First-principles data

When Al2O3/Si(001) interface with a nearby oxygen vacancy (interface 2 (bottom Si(001) face against a-Al2O3), d = 5.3 Å into the Al2O3, site bonded to 3 Al atoms) is calculated with hybrid DFT (HSE06) (remark: one site in one model; this method missed its lab check), the isotropic Al-27 hyperfine coupling of the atom with the most spin (charge state +1) is 1283.5 MHz.